Computed values

MgPd4Zn3 (P4/mmm, #123); r²SCAN; density of states within about 0.4 eV of the Fermi level: 0.249 states/eV per atom
AgCu2Ga2 (P4/mbm, #127), Pt dopant on a Cu site, 1/12 substitution; HSE; density of states within about 0.4 eV of the Fermi level: 0.180 states/eV per atom
MoPt2 (C2/m, #12); rMS-RPBEl; density of states within about 0.4 eV of the Fermi level: 0.579 states/eV per atom
CaCu4Mg2 (I4/mmm, #139), neutral antisite Ca on the Mg sublattice, 28 atoms per supercell; r²SCAN; density of states within about 0.4 eV of the Fermi level: 0.370 states/eV per atom